Simulation summary

[DD-PBE0 on HSE06 geometries] monoclinic Ga2O3, substitutional Re impurity at the Ga site, charge +1, spin 3/2, on the Ga site with 6 O at a mean 2.00 Å, about Cs symmetry, nucleus: Ga with 4 O at 1.82 to 1.85 Å, 3.39 Å from the atom with the most spin, mean of 2 alike (remark: the isotropic part lacks core polarization): isotropic hf interaction constant a of ⁶⁹Ga = 15.2 MHz, dipolar hyperfine coupling T(⁶⁹Ga) (A∥ = A_iso + 2T) = 1.15 MHz
[DD-PBE0 on HSE06 geometries] ZB GaAs, N–O complex (N_As–O_As), charge 0, spin 1/2, about Cs symmetry, nucleus: Ga with 4 As at 2.45 to 2.46 Å, 4.06 Å from the atom with the most spin, mean of 2 alike (remark: this charge is never the stable one; the isotropic part lacks core polarization): isotropic hf interaction constant a of ⁶⁹Ga = 82.9 MHz, dipolar hyperfine coupling T(⁶⁹Ga) (A∥ = A_iso + 2T) = 5.03 MHz